Simulation summary

Task: estimate the r2SCAN+rVV10 with HSE06 band edges result for N replacing Se in WMoTe2Se2 (P-6m2, #187) (at the defect's most favorable μ limit).
Answer: formation energy with Fermi level in mid gap 1.50 eV

Q: What does r2SCAN with HSE06 band edges give for F replacing O in In3GaO6 (Ia-3, #206) (at the defect's most favorable μ limit) (remark: further charges may be stable)?
A: The formation energy with Fermi level in mid gap is -1.42 eV.

Q: What does r2SCAN with HSE06 band edges give for interstitial H in BaCa2MgSi2O8 (P-3) (in the growth that favours it most)?
A: The formation energy with Fermi level in mid gap is 1.21 eV.

Q: What does r2SCAN+rVV10 with HSE06 band edges give for a Te interstitial in BiSbTe3 (P2/m, #10) (at the defect's most favorable μ limit)?
A: The formation energy with Fermi level in mid gap is 1.80 eV.

Task: estimate the r2SCAN with HSE06 band edges result for a F vacancy in lithium hydrazinium fluoroberyllate (LiBeN2H5F4) (Pna21, #33) (4a position, fractional coordinates -0.0, 0.86, 0.48, equilibrated with the crystal's decomposition phases) (remark: further charges may be stable).
Answer: formation energy with Fermi level in mid gap 1.94 eV

Task: estimate the r2SCAN+rVV10 with HSE06 band edges result for a La vacancy in lanthanum diselenide (LaSe2) (P21/c, #14) (at the defect's most favorable μ limit) (remark: further charges may be stable).
Answer: formation energy with Fermi level in mid gap 0.95 eV

Task: estimate the r2SCAN+rVV10 with HSE06 band edges result for a Te interstitial in GaAlTe3 (Cc, #9) (at the defect's most favorable μ limit).
Answer: formation energy with Fermi level in mid gap 1.69 eV

Q: What does r2SCAN with HSE06 band edges give for Cl replacing F in trigonal potassium hexafluorogermanate (at the defect's most favorable μ limit) (remark: further charges may be stable)?
A: The formation energy with Fermi level in mid gap is 0.81 eV.